We ran rev-vdW-DF2//r2SCAN+rVV10 on the reaction [C4H9S]* + TiI4 → I* + [C4H9S]TiI3 at a full inhibitor layer of butanethiol (bound by BuSH → C4H9S* + ½ H2; 6.1 per nm²), less one molecule per cell, on bare Cu(111) slab (slab cell with a surface area of 1.48 nm²) (remark: not checked against measurements) and found that its reaction energy with the products still adsorbed, referenced to the separated reactants is -0.74 eV.